First-principles data

| Formula | Symmetry | Case | Method | Remark | Result |
|---|---|---|---|---|---|
| monoclinic Pd5B2 | C2/c, No. 15 | (100)-oriented surface | r2SCAN | on (100), O next to B, H to Pd | barrier to splitting adsorbed H2O in r2SCAN 0.67 eV; barrier to splitting gaseous H2O in r2SCAN 0.11 eV; energy of H2O's fragments side by side in r2SCAN -1.13 eV; transition-state energy for splitting H2O in r2SCAN 0.11 eV |
| rhombohedral Bi3SbTe6 | R-3m, No. 166 | - | HSE06 with spin-orbit coupling | - | excess of the least direct gap over the band gap by HSE06 with spin-orbit coupling 0.08 eV; narrowing of HSE06's band gap by spin-orbit coupling 0.63 eV |
| CdNiFe4O8 | R3m | ion: Cu, by: interstitial, directions: 1 | r2SCAN+U (on a learned potential's structures, which DFT didn't relax again where its forces were small, with any size correction from that potential's own relaxations) | here with no correction for the supercell's size | migration barrier for interstitial Cu along the easiest path 0.678 eV |
| tetragonal CuMn31N32 | I4/mmm, No. 139 | - | r2SCAN | - | largest atomic moment 3.42 μB; magnetisation 0.09 T; size of the spin polarisation at Fermi level 2 %; lead of parallel spins over the best other order -118 meV per magnetic atom |
| Ti4BN2 | Cmcm | - | PBEsol | - | shear modulus 143 GPa; Young's modulus 357 GPa |
| triclinic Sr8Zr7MoO24 | P-1, No. 2 | (001)-oriented surface | r2SCAN | - | surface energy 1.2 J/m² |
| HfZr5N3 | Cmmm | (061) surface | r2SCAN | - | surface energy 2.1 J/m² |
| orthorhombic LaAg4Ga2 | Cmmm, No. 65 | nitrogen interstitial (N_i) | r2SCAN | - | binding energy of one added N atom 0.06 eV; volume that one added N atom takes up 11.0 Å³; change of the cell's net moment with one N atom added 0.00 μB |
| cubic thorium hexaboride (ThB6) | Pm-3m, No. 221 | - | derived from r2SCAN, and from the RPA on the lowest face (on RPBE's orbitals, with r2SCAN's relaxation) | - | ratio of shear modulus times atomic spacing to surface energy by the RPA 18.7 |
| cubic Laves phase HfNi2 | - | - | PBEsol | - | calculated band gap 0.0 eV |
| SrGeTeO6 | P312 | - | r2SCAN+rVV10 | - | density 5.31 g/cm³; energy above competing phases -55 meV/atom; cohesive energy 4.88 eV/atom |
| ilmenite-type magnesium metastannate | - | - | HSE06 | - | net moment 0.0 μB per atom |